compound; space group; theory; remark; result; measured
MgLaCuP2; P3m1; PBEsol; doubtful; "average high-frequency dielectric constant 14.43; directionally averaged long-wavelength refractive index 3.798"; -
Ag2Al2SSe3; C2; PBEsol; doubtful; "average high-frequency dielectric constant 7.046; directionally averaged long-wavelength refractive index 2.654"; -
HfTiSiGeO8; Imm2; PBEsol; -; "average high-frequency dielectric constant 5.253; directionally averaged long-wavelength refractive index 2.292"; -
Cs2RbK2LiBi2; R3m; PBEsol; doubtful; "average high-frequency dielectric constant 8.212; directionally averaged long-wavelength refractive index 2.866"; -
CaNb2O6 (calcium metaniobate); C2/m; SG4; -; "average high-frequency dielectric constant 4.182; directionally averaged long-wavelength refractive index 2.045"; CaNb2O6 (fersmite, Pbcn): refractive index 2.07 (at 589 nm, least principal value, natural mineral, about 6 wt% rare-earth oxides and 2 wt% TiO2)
α-strontium uranate; -; PBEsol; -; "average high-frequency dielectric constant 6.200; directionally averaged long-wavelength refractive index 2.490; linear birefringence (e-ray index minus o-ray index) -0.392"; -
PbGe3O8; P2; PBEsol; doubtful; "average high-frequency dielectric constant 6.007; directionally averaged long-wavelength refractive index 2.451"; -
Ti2GeO6; C222; PBEsol; -; "average high-frequency dielectric constant 3.234; directionally averaged long-wavelength refractive index 1.798"; -
CsLiCdO2; C2/m; PBEsol; -; "average high-frequency dielectric constant 4.193; directionally averaged long-wavelength refractive index 2.048"; -
SnSbO2Cl; Cmcm; PBEsol; -; "average high-frequency dielectric constant 6.728; directionally averaged long-wavelength refractive index 2.594"; -
MgCdZn2S4; P3m1; PBEsol; -; "average high-frequency dielectric constant 5.598; directionally averaged long-wavelength refractive index 2.366"; -
K5RbBr6; Cm; PBEsol; -; "average high-frequency dielectric constant 2.613; directionally averaged long-wavelength refractive index 1.616"; -
Cs4BeP2; R-3m; PBEsol; -; "average high-frequency dielectric constant 5.154; directionally averaged long-wavelength refractive index 2.270"; -
La3ScO6; R3; PBEsol; -; "average high-frequency dielectric constant 4.773; directionally averaged long-wavelength refractive index 2.185; linear birefringence (e-ray index minus o-ray index) -0.058"; -
AgZnPO4; I-4; PBEsol; -; "average high-frequency dielectric constant 3.155; directionally averaged long-wavelength refractive index 1.776"; -
Na3AgAu2C6; C2/m; PBEsol; doubtful; "average high-frequency dielectric constant 4.846; directionally averaged long-wavelength refractive index 2.201"; -